DFT results

We ran r²SCAN on Ag(Ge) in diamond-cubic Ge (Fd-3m, No. 227) (at the measured lattice, charge +1, atom: Ge with 4 Ge at 2.45 to 2.48 Å, 4.0 Å from the defect) (remark: the ground state's spin is unsure) and found that its ground-state Bader charge of Ge is 0.01 e and its defect-induced change in the Bader charge on germanium is 0.01 e.
We ran HSE on Au(Ga) in zinc-blende GaAs (F-43m, No. 216) (in its lowest form at each charge) and found that its hydrostatic strain-induced shift in formation energy for charge state q = -2 at ΔV/V = -1.5%, with EF at the valence band maximum is 42 meV, its hydrostatic strain-induced shift in formation energy for charge state q = -2 at ΔV/V = +1.5%, with EF at the valence band maximum is -44 meV, its strain-induced change in formation energy of the defect in charge state -2 with the Fermi level at the valence band maximum, most favourable orientation, (001) biaxial strain of -2% is -109 meV, its strain-induced change in formation energy of the defect in charge state -2 with the Fermi level at the valence band maximum, most favourable orientation, (001) biaxial strain of +2% is -353 meV, its strain-induced shift in formation energy for the lowest-energy defect orientation, uniaxial stress along [110], -1% strain, q = -2, EF = E_VBM is -104 meV and its strain-induced shift in formation energy for the lowest-energy defect orientation, uniaxial stress along [110], +1% strain, q = -2, EF = E_VBM is -86 meV.
When a W atom (in F5W; bonded to 5 F, and to N of the surface) of the adsorbed product of the step WF6 → WF5* + F* on bare, unpassivated (100) TiN (coverage 0.86 per nm²) is calculated with r2SCAN+rVV10 (remark: the program warned about the relaxation's electronic state; the product may have lower forms), the minimum bond distance r_min(W–F) is 1.88 angstrom, the longest W-F bond distance is 2.03 angstrom, the distance from adsorbate W to the bonded surface N atom is 2.01 angstrom and the z coordinate relative to the highest non-hydrogen atom of the slab without adsorbate is 2.0 angstrom.
When a Ga atom (bonded to 4 O; 2.36 Å from the defect) at an O vacancy (charge +2; the missing O was bonded to 3 Ga; nearest metals Ga at 1.9 Å, Ga at 2.1 Å, Ga at 2.4 Å, Ga at 3.3 Å and Ga at 3.3 Å) in amorphous InGaZnO_x (In/Ga/Zn molar ratio 1/3/2) is calculated with r²SCAN (remark: such values missed their lab check; a learned potential made the glass; includes a lasting rearrangement of the glass), the C_Q(⁷¹Ga) is 18.3 MHz and the asymmetry parameter η of the electric field gradient tensor is 0.46.
When an Al(Hf)-La(Hf) pair in monoclinic HfO₂ (P2₁/c, No. 14) (charge -1, spin 1/2, about C1 symmetry, nucleus: Hf with 7 O at 2.06 to 2.21 Å, 3.06 Å from the atom with the most spin) is calculated with PBEsol on HSE06 geometries (remark: this charge is never the stable one; the isotropic part lacks core polarization), the isotropic hyperfine coupling constant of ¹⁷⁷Hf is -8.52 MHz and the ¹⁷⁷Hf anisotropic hyperfine parameter b (A∥ = a + 2b) is -0.36 MHz.
We ran RPBE ΔSCF on r2SCAN+rVV10 geometries on a surface Ta atom (bonded to 10 Ta, and to 2 C and 2 O of the adsorbate; level with the adsorbate-free surface's top heavy atom; one of 2 alike) beside the adsorbed product of the step W(CO)5* → W(CO)4* + CO* (earlier: W(CO)6 dissociates at its bond to CO) on uncovered (110) face of tantalum (coverage 0.81 per nm²) (remark: its lab check passed, but had no case like this; the product may have lower forms) and found that its Ta 4f7/2 binding energy (referenced to the Fermi level, calibrated to one measured line) is 22.30 eV and its binding energy offset of the tantalum 4f7/2 photoemission peak from the substrate's own peak is 0.73 eV.
We ran r²SCAN on an O vacancy with added Cl near the interface of amorphous Al2O3 on amorphous SiO2 (1.2 Å into the amorphous Al2O3 from interface 1) (remark: one site in one model; includes a wider rearrangement of the stack; not checked against measurements) and found that its binding energy with respect to atomic Cl (positive = exothermic binding), q = +1 → +1 is 4.23 eV, its binding energy with respect to atomic Cl (positive = exothermic binding), q = 0 → 0 is 3.17 eV and its energy released on binding a free Cl atom, with the Fermi level at the conduction-band minimum of amorphous Al₂O₃ is 3.93 eV.
We ran rev-vdW-DF2 on Al(CH3)2 adsorbed on Al/Co-terminated CoAl(110) precovered with 6.6 CO per nm² (0.91 nm² cell) and found that its net adsorbate charge (Bader partitioning of the electron density) is 0.93 e, its change in work function due to adsorption is -0.42 eV and its upper end of the adsorbate's harmonic vibrational spectrum is 3017 1/cm.
When Ti(Zr) in Si2 Zr1 (Cmcm, No. 63) is calculated with RPBE on r2SCAN geometries (remark: not checked against measurements), the dissolution energy of Ti with elemental bulk Ti and Zr as reference states is 0.55 eV.
When the second TS in aqueous-phase acid hydrolysis of the Si-N linkage of the SiF₃-N(SiH₃)₂ silicon nitride cluster by H₃O⁺ (no further explicit waters, etchant at 1 mol/L, associative path; at this point: Si-N breaks and H transfer) is calculated with ωB97M-V/SMD//B3LYP-D4, the Wiberg bond order between the central Si and the leaving N is 0.06, the q_IAO(central Si) is 2.19 e and the charge of the departing N atom in the intrinsic atomic orbital basis is -1.18 e.
We ran r2SCAN+rVV10//rev-vdW-DF2 on N₂* ⟶ 2 N* on Ni₂Al₃(10-11) with Al termination (remark: not checked against measurements) and found that its energy change of the surface reaction, each species adsorbed on its own is -3.42 eV.
We ran r²SCAN on diffusion of the pair of substitutional Zn and a vacancy on Si sites in bulk C54 TiSi2 (remark: not checked against measurements) and found that its migration activation energy is 0.86 eV.
We ran HSE06//r2SCAN+rVV10 on the removal of one surface atom as SiI4(g) on 4H-SiC(0001) (top Si atoms each bonded to one H) after replacing 9.2 H/nm² with I (0.98 nm² cell) (remark: not checked against measurements; a rebuilt layer, which a real surface needn't reach; an upper bound; on the hexagonally stacked one of this polytype's two terraces) and found that its energy of removal at the most favourable site found, using surface ligands where any are needed is -0.01 eV.
When an Al(Hf)-Al(Hf) pair in ordered Hf₀.₅Zr₀.₅O₂ (Pc, No. 7) (polar orthorhombic phase, Hf and Zr in alternate (001) planes, charge -1, spin 1/2, about C1 symmetry, nucleus: Al with 6 O at 1.86 to 2.03 Å, part of the defect, 1.86 Å from the atom with the most spin) is calculated with HSE (remark: this charge is never the stable one), the e²qQ/h of ²⁷Al is -5.95 MHz, the ηQ is 0.53, the integrated spin magnetization in the atom's Voronoi volume is -0.009 electrons, the l = 0 projected spin population in the atom's PAW sphere is -0.003 electrons, the atomic p spin population ρp (PAW sphere) is -0.005 electrons and the Nd↑ − Nd↓ in the atom's PAW sphere is -0.001 electrons.
We ran LDA on r2SCAN+rVV10 geometries on free-standing wz-AlN(0001) (bulk space group P6_3mc, thickness of 6 cation layers) (2×2 cell, with 1 × (F⁻ added on the positive face and H⁺ added on the negative face) per 33 Å² cell, faces named by its polarization as cut) (remark: not checked against measurements; the film left that phase as it relaxed, and what it became depends on the search; the bare film is only metastable) and found that its reaction energy relative to the bare film per pair of charges added to the surfaces, with uptake of HF (negative if favorable) is -8.235 eV.
When the band of the Si-O stretch of OH bonded to Hf and Si (one mode per cell) at the reacting site after the step Hf-O-H* + Ti(OMe)4 → Hf-O-Ti(OMe)3* + MeOH (earlier: HfCl4 binds at O-H and loses Cl as HCl, then H2O replaces the grafted group's Cl with OH, releasing HCl (three times)) on α-cristobalite SiO₂(101) surface with 4.9 single silanol groups per nm² (1.6 nm² cell) is calculated with rev-vdW-DF2 (remark: the product may have lower forms), the d_avg of the bonds involved in the stretching mode is 1.680 angstrom.
We ran r²SCAN on a La(Zr)-Si(Zr) pair in monoclinic ZrO₂ (charge -1, C1 symmetry, local vibrational mode: the 3rd highest of 3) (remark: may lie within the host's longitudinal optical band) and found that its proportion of the vibrational mode's kinetic energy localised on the silicon of the defect is 0.29, its fraction of the mode's kinetic energy on one O atom 1.67 Å from the defect Si atom is 0.24, its fraction of the mode's kinetic energy on one O atom 1.65 Å from the defect Si atom is 0.17 and its fraction of the mode's kinetic energy on one O atom 1.68 Å from the defect Si atom is 0.07.
When an O atom (bonded to 2 In, 1 Ga and 1 Zn; 2.96 Å from the defect) at an O vacancy with one H 2.9 Å away (charge -1; as H on metal; the missing O was bonded to 3 In and 1 Zn; the metals nearest to the vacant site are In at 1.9 Å, In at 2.1 Å, Zn at 2.2 Å, In at 2.2 Å and In at 3.6 Å) in amorphous InGaZnO_x (In/Ga/Zn molar ratio 4/1/1) is calculated with HSE06 on r2SCAN geometries (remark: such values missed their lab check; a learned potential made the glass; it may ionize in a larger cell; metals trap two of the electrons, and in HSE06 such forms are almost never as stable as charge +1), the nuclear quadrupole coupling constant C_Q of ¹⁷O is -2.31 MHz.
When amorphous Ru₅₀Ti₅₀ with one Ti atom replaced by Ag (mean over sites) is calculated with r²SCAN (remark: not checked against measurements; a learned potential made the glass; only 1 site gave a value), the E_sub (vs. bulk Ag and bulk Ti) is 1.83 eV.
When vacancy-mediated beryllium diffusion on the titanium sublattice in C1 N1 Ti2 (I4₁/amd, No. 141) (an ordered alloy) is calculated with RPBE on r2SCAN geometries (remark: not checked against measurements; activation energies built on it missed their lab check), the barrier to long-range 3D migration is 3.19 eV and the highest saddle-point energy for solute jumps, relative to the most stable solute–vacancy pair is 3.19 eV.
When an O atom (neighbours Ga at 1.92 Å (which has 5 O), In at 2.13 Å (6 O), In at 2.19 Å (6 O), Zn at 2.36 Å (5 O)) in amorphous InGaZnO_x (In/Ga/Zn molar ratio 2/3/1) (defect-free, quenched sample 5, rearranged to a lower form, 1 eV broadening, energy scale calibrated to ZnO's measured peak) is calculated with r2SCAN with half a core hole (remark: not checked against measurements; a learned potential made the glass), the peak absorption cross section at the oxygen K edge (1st peak out of 4) is 1.07 Mb, the peak absorption cross section at the oxygen K edge (2nd peak out of 4) is 0.82 Mb, the σ_peak (O K-edge XAS, peak 3 of 4) is 0.76 Mb and the O K-edge absorption cross section at the 4th of 4 peaks is 0.50 Mb.
We ran r²SCAN on an In atom (bonded to 6 O; 2.76 Å from the defect) at interstitial H (charge -1; as H on metal; nearest metals In at 1.7 Å, In at 2.2 Å, In at 2.6 Å, In at 2.8 Å and In at 2.9 Å) in amorphous In2O3 (remark: such values missed their lab check, which had only other elements; a learned potential made the glass; usually not the lowest form at this charge) and found that its ¹¹⁵In C_Q is 143 MHz and its asymmetry parameter η of the electric field gradient tensor is 0.72.
We ran rev-vdW-DF2 on the reaction Rh(CH2CHCHCH2)(Cp)* → Rh(Cp)* + CH2CHCHCH2* on Rh(111) precovered with 10.2 O per nm² (1.57 nm² cell) (remark: this method missed its lab check on clean surfaces' barriers; an adsorbate's ring lies on the surface, and has nearly left its metal; DFT didn't follow the whole path) and found that its energy barrier for the surface reaction from the adsorbed initial state is 1.12 eV.
We ran r2SCAN-D4//ωB97X-D3(BJ) on the product complex of the gas-phase ligand exchange WO2Cl2 + Al(N(CH3)2)3 → WO2(N(CH3)2)Cl + Al(N(CH3)2)2Cl (singlet) (remark: not checked against measurements) and found that its enthalpy relative to the separated reactants at 298 K is -250.0 kJ mol⁻¹.
We ran r2SCAN+rVV10 on Sr/Mo co-substituted Pca2₁ HfO₂ (Sr on 6.25% of cation sites, Mo on 6.25% of cation sites) (stress-free, one quasi-random Hf28Sr2Mo2O64 cell, uniform polarization reversal with oxygen crossing the cation planes, through Pbcm) and found that its mean anion–cation relative displacement is 0.713 angstrom and its anion effective charge Z_eff averaged over its displacement is -2.02 e.
When Ga on Zn's site next to N on O's site in wurtzite ZnO (P63mc) (charge 0, Cs symmetry, atom: the defect's N, with 1 Ga and 3 Zn as neighbours) is calculated with r²SCAN, the largest principal self-force constant with all other atoms frozen is 24.6 eV/Å², the intermediate principal value of the onsite force-constant tensor Φii (all other atoms clamped) is 16.7 eV/Å² and the self-force constant along the softest principal axis with the rest of the lattice frozen is 15.9 eV/Å².
We ran r2SCAN+rVV10 on the (110) surface of α-PbO2-type (Pbcn) TiO2 (with water at a chemical potential of -1.5 eV from a free molecule's energy at 0 K, lowest termination found) (remark: this method missed its lab check) and found that its γ_surf is 1.32 J/m^2.
We ran GGA-PBEsol on the band of the C-C stretch of CH3 bonded to C (mixed with the rock of CH3 bonded to C; antisymmetric N-C stretch of CH2 bonded to C and N; the higher in wavenumber of 2 such; one mode per cell) at the reacting site before the step O-H* + O-SiH2(NEt2)* → (O)2SiH2* + HNEt2 (earlier: SiH2(NEt2)2 binds at O-H and loses NEt2 as HNEt2) on a-InGaZnO₄ terminated by OH at an areal density of 6.9 nm⁻² (1.2 nm² cell) (remark: not checked against measurements; one small patch, and a learned potential made the glass) and found that its integrated IR absorption intensity per cell, polarised along the surface normal is 0.1 km/mol.
When a P(Si)-Oᵢ pair in β-Si₃N₄ (P6₃/m, No. 176) (net spin 0 μB at charge +1 and 1 μB at charge 0, in a metastable form at charge 0) is calculated with r²SCAN (remark: the pair isn't bound at some charges; such energies were too low in their lab check), the vertical optical emission energy, conduction band to defect, charge +1 before capture is 0.34 eV, the vertical absorption energy for exciting an electron from the defect at charge 0 to the conduction band is 3.46 eV, the vertical photoluminescence energy for hole capture at charge 0 is 1.53 eV and the vertical valence-band-to-defect transition energy, initial charge +1 is 4.65 eV.
We ran ωB97X-D3(BJ) on the gas-phase silylation Ir(hfac)(CO)2 + SiH4 → Ir(SiH3)(CO)2 + Hhfac (Hhfac: hexafluoroacetylacetone (enol), hfac: hexafluoroacetylacetonate) and found that its Ir–O interatomic distance for the bond that reacts in the first reactant is 2.05 angstrom, its BO_Mayer(Ir–O) of the reacting bond in reactant 1 is 0.88, its Ir Hirshfeld charge (first reactant) is 0.10 e, its length of the reacting H–Si bond in the second reactant is 1.48 angstrom and its Mayer's bond order for the reacting hydrogen-silicon bond in the second-listed reactant is 0.96.
We ran HSE06-D3(BJ)//r2SCAN+rVV10 on the etch reaction CoCl2(s) + H2O(g) → CoCl(OH)(g) + HCl(g) of bulk CoCl2 (R-3m) (remark: only r2SCAN+rVV10 has a lab check's verdict) and found that its net reaction energy per atom removed is 3.23 eV.
We ran harmonic transition-state theory on RPBE//rev-vdW-DF2 on the bond scission of adsorbed CH₃C(CH₂)OH that gives CH₃C(CH₂)O* and H* on platinum (111) and found that its log10 kf(200 °C) in s⁻¹ is 5.3, its log10 kf(300 °C) in s⁻¹ is 6.5, its log10 kf(400 °C) in s⁻¹ is 7.4, its base-10 logarithm of the per-site reverse rate constant in s⁻¹ at 300 °C and unit coverages is 5.0 and its log10 of the reaction probability per incident gas molecule at 300 °C is -8.5.